First-principles data

3C-SiC (space group F-43m) with 0.926% of the Si atoms replaced by P (4.5×10²⁰ cm⁻³), neutral dopants in a periodic supercell, undoped r2SCAN lattice parameters, without SOC
functional: LAK on r2SCAN geometries
remark: not checked against measurements
free-electron count per dopant: 1